Computed values

Al3BN4 (Pmn21), temperature: 300, grain: 20; hybrid DFT (HSE06); HSE06 κ_ph(300 K) along the crystallographic c axis from the Peierls–Boltzmann equation 125.85 W m-1 K-1
Be4Te5Zn (R3m); DFT (r2SCAN); bulk modulus B_0 57 GPa
NaLiCu2O4 (P2/m); r2SCAN+U; bulk modulus B_0 81 GPa
CaSnTe2 (R-3m); r2SCAN+rVV10; formation energy per atom -1.05 eV per atom